First-principles data

zinc-blende cadmium selenide (F$\bar{4}$3m), -1.5% uniaxial strain parallel to [111] by r2SCAN meta-GGA => E(ε) − E(0) 1.289 meV atom⁻¹, tension-positive uniaxial stress -0.867 GPa
tetragonal Pt$_8$NiPd (P4/m), (001) plane strained biaxially by +1.6% by CHGNet 0.3.0 (machine-learned potential) => E(ε) − E(0) 2.288 meV atom⁻¹, average in-plane stress (tensile positive) 1.470 GPa
antiperovskite Sr3SnO (Pm-3m), -1.2% biaxial strain in the (001) plane by r2SCAN meta-GGA => E(ε) − E(0) 2.673 meV atom⁻¹, average in-plane stress (tensile positive) -1.356 GPa
In2NP (P3m1), -0.75% biaxial strain in the (0001) plane by DFT-LDA => E(ε) − E(0) 1.097 meV atom⁻¹, average in-plane stress (tensile positive) -1.234 GPa
sphalerite (zinc sulphide), +2% uniaxial strain parallel to [001] by Stillinger-Weber (force field) => E(ε) − E(0) 1.276 meV atom⁻¹, tension-positive uniaxial stress 1.040 GPa
monoclinic CsRb$_2$InBr$_4$ (P2/m), uniaxial strain ∥ [010]: +3.6%, transverse dimensions constant by PET-MAD-S 1.6 (machine-learned potential) => E(ε) − E(0) 3.726 meV atom⁻¹, tension-positive uniaxial stress 0.753 GPa
Ag4Zn2Si2Se3S5 (P1), +1.5% uniaxial strain along [100] by PET-OMAD-S (machine-learned potential) => E(ε) − E(0) 1.260 meV atom⁻¹, tension-positive uniaxial stress 1.262 GPa
cubic Sr$_2$AlNbO$_6$ (strontium aluminum niobate) (Fm$\bar{3}$m), uniaxial strain ∥ [110]: +1.6%, transverse dimensions constant by r2SCAN meta-GGA => E(ε) − E(0) 3.171 meV atom⁻¹, tension-positive uniaxial stress 5.287 GPa
rhombohedral NaAg$_2$InCl$_6$ (R3), (0001) plane strained biaxially by -4.5% by MACE-MPA-0 (machine-learned potential) => E(ε) − E(0) 13.39 meV atom⁻¹, average in-plane stress (tensile positive) -1.819 GPa
cubic CaPdF$_6$ (Fm$\bar{3}$m), (111) plane strained biaxially by +1% by DFT-LDA => E(ε) − E(0) 0.369 meV atom⁻¹, average in-plane stress (tensile positive) 0.379 GPa
hexagonal CaZnOS (calcium zinc oxysulfide) (P6$_3$mc), -1.5% uniaxial strain parallel to [11$\bar{2}$0] by MACE-MPA-0 (machine-learned potential) => E(ε) − E(0) 1.208 meV atom⁻¹, tension-positive uniaxial stress -1.479 GPa
tetragonal CuAgZnGeS$_4$ (I$\bar{4}$), applied [110]–[001] shear of +1.12% by r2SCAN+D3(BJ) => E(ε) − E(0) 0.276 meV atom⁻¹, shear component of the stress tensor 0.404 GPa
monoclinic Sr$_4$As$_2$ClBr (P2/m), +2% equibiaxial strain in (100), other strain components zero by r2SCAN meta-GGA => E(ε) − E(0) 6.487 meV atom⁻¹, average in-plane stress (tensile positive) 1.546 GPa
zinc-blende gallium(III) arsenide (F$\bar{4}$3m), (110) plane strained biaxially by +1% by GFN1-xTB (tight binding) => E(ε) − E(0) 1.666 meV atom⁻¹, average in-plane stress (tensile positive) 1.093 GPa
cubic Mg$_4$SSe$_3$ (Pm$\bar{3}$m), -1.6% uniaxial strain parallel to [110] by GGA-PBEsol => E(ε) − E(0) 1.863 meV atom⁻¹, tension-positive uniaxial stress -1.892 GPa
rhombohedral RuPt$_2$Al$_4$ (R$\bar{3}$m), +1% uniaxial strain parallel to [0001] by PET-OMAD-S (machine-learned potential) => E(ε) − E(0) 1.078 meV atom⁻¹, tension-positive uniaxial stress 2.247 GPa